Calculations on BaLa5Se8 (I-4) with r²SCAN yield a mean atomic volume of 27.8 Å³ per atom.

With r²SCAN, we obtain for tetragonal AgCuCo₄Ti₂ (#123) (P = 10 GPa) (remark: doubtful) a mean atomic volume of 11.8 Å³ per atom.